Simulation summary

r2SCAN shifted to the HSE06 gap gives BaNiH6 (space group R-3m) a threshold energy for direct absorption of 1 per micrometer of 3.48 eV, a computed absorption threshold measured from the band-gap energy of 0.28 eV, a threshold energy for direct absorption of 10 per micrometer of 3.59 eV, an α at 589 nm (direct transitions only) of 0.00 per μm and a photovoltaic efficiency limit of a 0.5 μm film from direct optical transitions of 1.2 %.
r2SCAN gives Mg4AgAu (space group C2/m) a hyperbolic bandwidth of 0.00 eV and a mean ε2 over 800–2500 nm (interband only, no Drude term) of 36.
r2SCAN predicts that Y3Pd3Zn (space group Cmcm) has a shortest Pd–Zn bond length of 2.57 angstrom, a dNN(Pd–Pd) of 2.83 angstrom and a shortest Y–Pd bond length of 2.88 angstrom.
r2SCAN+rVV10 predicts that ScSeBr (space group Pmmn) has a C11 of 89.8 GPa, a C12 of 19.2 GPa, a C13 of 9.7 GPa, a C22 of 123 GPa, a C23 of 11.1 GPa and a C33 of 25.2 GPa.
r2SCAN+U gives SrAg2NiF6 (space group P21/c) an atomic volume of 14.4 Å^3/atom.
r2SCAN+rVV10 predicts that NaInGa2I4 (space group P2/m) has an E_f of -0.60 eV atom⁻¹.
r2SCAN+rVV10 gives Tl3CeNp2S6 (space group C2/m) an average QTAIM atomic volume of Tl of 30.6 Å^3, an average QTAIM atomic volume of Ce of 20.5 Å^3, an average QTAIM atomic volume of Np of 21.1 Å^3 and an average QTAIM atomic volume of S of 29.1 Å^3.
r2SCAN predicts that Ni4AlGe3 (space group Cm) has a C44 of 82.3 GPa, a C55 of 61.3 GPa, a C66 of 78.9 GPa, a C15 of -3.9 GPa, a C25 of 2.5 GPa and a C35 of -29.3 GPa.
r2SCAN gives Bi2CuPdO6 (space group P21/c) a magnetization M of 0.00 Bohr magnetons per atom.
HSE06 gives Ba7Ca2Mn3V2O20 (space group R-3m) a magnitude of the largest Mn magnetic moment within atomic spheres of 2.59 μ_B.
r2SCAN+U+rVV10 gives MnAu2I4 (space group I-42m) an unsigned on-site spin magnetic moment (Mn, w/ SOC) of 4.51 μ_B.
r2SCAN gives Ba2ZnNbO6 (space group Fm-3m) a C11 of 171 GPa, a C12 of 104 GPa and a C44 of 79.1 GPa.
r2SCAN+U predicts that Tl3Ni2PaO6 (space group C2/m) has a computed smallest valence-to-conduction band separation at the same k-point of 1.06 eV and a computed band gap including spin-orbit coupling of 0.81 eV.
r2SCAN predicts that BaAgScS3 (space group Pnma) has an electron occupation of the 4d subshell per silver atom of 9.8, a centre of gravity of the occupied Ag 4d states with respect to the top of the valence band of -4.03 eV, an electron occupation of the 5p subshell per barium atom of 6.0, a centre of gravity of the occupied Ba 5p states with respect to the top of the valence band of -12.86 eV, an electron occupation of the 3d subshell per scandium atom of 1.6 and an electron occupation of the 3p subshell per sulfur atom of 5.0.
r2SCAN gives Sr3Cu2Si2 (space group C2/m) a mean ε2 over 800–2500 nm (interband only, no Drude term) of 18.
r2SCAN predicts that Sr2CaGa2 (space group R-3m) has an ε′(633 nm) of -2.0 and an imaginary permittivity ε″ at 633 nm of 14.
r2SCAN+rVV10 predicts that Ir4SnBi12 (space group Im-3) has a computed band gap Eg of 0.00 eV.
HSE06 predicts that PbBi2Po2S2 (space group R-3m) has a computed smallest valence-to-conduction band separation at the same k-point of 0.52 eV, a computed band gap including spin-orbit coupling of 0.08 eV and a computed min. direct gap (incl. SOC) of 0.18 eV.
r2SCAN+rVV10 predicts that MgHgTe2 (space group P3m1) has a computed band gap Eg of 0.78 eV.
r2SCAN+rVV10 gives Ba2MgZnBi4 (space group I-4m2) a computed band gap Eg of 0.00 eV.
r2SCAN predicts that MoIr2Al8 (space group Immm) has a modulus of rigidity (G) of 104 GPa, a modulus of elasticity of 256 GPa, a Poisson's ratio (μ) of 0.23, a ρ of 6.97 g cm⁻³, an incompressibility K of 159 GPa and a universal elastic anisotropy index of 0.14.
r2SCAN+U predicts that Ca2MnScO6 (space group P21/c) has a magnitude of the Mn quadrupole coupling constant of 7.18 MHz, a maximum manganese nuclear quadrupole resonance (NQR) frequency of 2.09 MHz, a Sc-site Vzz of -0.57 ×10²¹ V/m², a quadrupole asymmetry parameter for scandium of 0.92, a magnitude of the Sc quadrupole coupling constant of 3.01 MHz and a maximum scandium nuclear quadrupole resonance (NQR) frequency of 0.587 MHz.
HSE06 gives C13H20O7 (space group P21) a computed band gap Eg of 6.21 eV.
r2SCAN shifted to the HSE06 gap predicts that SrAu2O4 (space group I41/a) has an index of refraction at 589 nm for light polarized perpendicular to the c-axis of 2.34 and a refractive index at 589 nm for light polarized along c of 2.59.
r2SCAN gives Ba3Sc2O7 (space group I4/mmm) a C11 of 194 GPa, a C12 of 58.9 GPa, a C13 of 69.4 GPa, a C33 of 181 GPa, a C44 of 32.2 GPa and a C66 of 51.2 GPa.
HSE06 gives PtGeSe (space group Pca21) a computed band gap Eg of 0.86 eV.
r2SCAN shifted to the HSE06 gap gives NaYMgWO6 (space group P21) a refractive index n (λ → ∞) of 2.01, an optical dielectric constant of 4.05, a real part of the complex refractive index at 589 nm of 2.06, a birefringence in the long-wavelength limit of 0.051, a birefringence at 589 nm of 0.059 and an Abbe number Vd of 30.
r2SCAN predicts that Tl2Pt(CN)4 (space group P21/c) has an electron DOS effective mass of 2.8 mₑ, an effective conduction band density of states (300 K) of 1.2e+20 per cm³, an energy offset of the second conduction band from the first of 0.00 eV, a hole mass of 2.9 mₑ, a mdh* of 5.3 mₑ and a hole effective density of states (Nv) at 300 K of 3e+20 per cm³.
r2SCAN predicts that WFe5 (space group P4/mmm) has a magnetic moment at the W site of -0.35 μ_B.
HSE06 predicts that Ag2InGaTe2Se2 (space group C2) has a computed smallest valence-to-conduction band separation at the same k-point of 1.15 eV, a computed band gap including spin-orbit coupling of 0.96 eV and a computed min. direct gap (incl. SOC) of 0.96 eV.
r2SCAN gives Y3Al (space group Immm) an atomic volume of 28.4 Å^3/atom.
r2SCAN+SOC gives Mg2NCl (space group R-3m) a r²SCAN bandgap including SOC of 3.11 eV.